Calculated properties

r2SCAN run on Ni at the Σ3 (112)[1-10] symmetric tilt grain boundary in fcc Al, most stable interstitial site, one solute atom per 0.78 nm² (remark: this method missed its lab check; may depend on the cell's size) finished: E_seg relative to a substitutional site in bulk Al (negative if bound) = -0.65 eV